Calculated properties

Ag2AlGa5 (I4/mmm, No. 139); r²SCAN; calculated bandgap: 0.00 eV
NbSn3S2Se6 (P3m1); HSE06+D3(BJ); calculated bandgap: 0.00 eV
Co2CuNi3 (P-3m1, No. 164); GGA-PBEsol; calculated bandgap: 0.00 eV
CuRu (P4/nmm, No. 129); r2SCAN+SOC; calculated bandgap: 0.00 eV
Ge2S5TeZr (Cm, No. 8); HISS; calculated bandgap: 1.40 eV
In2STe2 (Cm, No. 8); HSE; calculated bandgap: 1.88 eV
Cu2In2SO3 (Cm); HSE; calculated bandgap: 1.32 eV
Nb5O12TaZr2 (P1, No. 1); DD-RSH-CAM; calculated bandgap: 2.34 eV
CdLa3O (Pm-3m, No. 221), uniaxial strain ∥ [110]: +2%; HSE12s; calculated bandgap: 0.00 eV
O3S (P2_1/c, No. 14); optB88-vdW; calculated bandgap: 4.69 eV
Ga2S2Se2Sr (Cccm, No. 66); rev-vdW-DF2; calculated bandgap: 2.09 eV
AlCo2CuPt2 (P4mm, No. 99); OFR2; calculated bandgap: 0.00 eV
AsLa2Se (R-3m, No. 166); HSE; calculated bandgap: 0.00 eV
BiF6Rb3 (R3, No. 146); vdW-DF-cx; calculated bandgap: 4.93 eV
CaGe2PtSi (I4mm, No. 107), (110) plane strained biaxially by +1.2%; SCAN+rVV10; calculated bandgap: 0.00 eV
CdGeLi2Se2Te2 (Fmm2, No. 42), (010) plane strained biaxially by +1%; HSE; calculated bandgap: 1.40 eV
Au2BaO3SeSi (P1, No. 1); GGA-PBEsol; calculated bandgap: 0.90 eV
In4KPb2Rb3Sn2 (I4mm, No. 107); GGA-PBEsol; calculated bandgap: 0.00 eV
KSe3Tl (Cmc2_1, No. 36); evGW@r2SCAN; calculated bandgap: 1.64 eV
Ruddlesden–Popper O7Sr3Ti2, +0.75% shear deformation between [100] and [001]; HSE; calculated bandgap: 3.43 eV; vs lab value: unstrained O7Sr3Ti2 (layered perovskite, I4/mmm): band gap = 3.2 eV
BaSrCu3O5 (Amm2), -3% biaxial strain in the (001) plane, other dimensions held; HSE; calculated bandgap: 0.00 eV
AlCu3S4 (I-42m, No. 121), uniaxial strain ∥ [001]: +0.75%; HISS; calculated bandgap: 0.00 eV
BeCd2Te3 (P3m1, No. 156), (0001) plane strained biaxially by -1.2%; GLLB-SC; calculated bandgap: 1.79 eV
CdMg2Te4Zn (Cm, No. 8), uniaxial strain ∥ [010]: -1.5%; DD-RSH-CAM; calculated bandgap: 2.71 eV